Task: estimate the HSE06 on r2SCAN geometries result for an O atom (bonded to 2 Ga and 1 Zn; 3.93 Å from the defect) at an O vacancy holding one H (charge +1; as H on metal; the missing O was bonded to 3 Ga; nearest metals Ga at 1.9 Å, Ga at 2.0 Å, Ga at 2.1 Å, Ga at 3.0 Å and Ga at 3.5 Å) in amorphous gallium zinc oxide with an atomic Ga:Zn ratio of 5:1 (remark: such values missed their lab check; a learned potential made the glass; the sign means little, as η is near 1).
Answer: quadrupole coupling C_Q of ¹⁷O 4.62 MHz